First-principles data

LiSbTe2 (space group P4mm)
functional: SCAN
remark: doubtful: it includes the strain energy of another functional's geometry
E_form: -0.5 eV atom⁻¹

LuAuO2 (space group P63/mmc)
functional: PBEsol
E_form: -2.2 eV atom⁻¹

CrGa2 (space group P6/mmm)
functional: SCAN
E_form: 0.0 eV atom⁻¹

Ru2PtCuAl2 (space group C2)
functional: r2SCAN
E_form: -0.4 eV atom⁻¹

SbAsTe3 (space group C2/m)
functional: LDA
E_form: 0.0 eV atom⁻¹

MgTiRhGa (space group F-43m)
functional: r2SCAN
E_form: -0.6 eV atom⁻¹

Nb3Mo2 (space group I4/mmm)
functional: HSE06
E_form: -0.1 eV atom⁻¹

ScIn2Te2S2 (space group Cm)
functional: PET-OMat-S (machine-learned potential)
E_form: -0.7 eV atom⁻¹

Zr2Ru (space group P-3m1)
functional: PBEsol
E_form: -0.3 eV atom⁻¹

Ag8BC3 (space group Pm-3m)
functional: r2SCAN
E_form: 1.3 eV atom⁻¹

LaTaC2 (space group R-3m)
functional: HSE06
E_form: -0.3 eV atom⁻¹

ZrScInAl (space group I4/mmm)
functional: r2SCAN
E_form: -0.5 eV atom⁻¹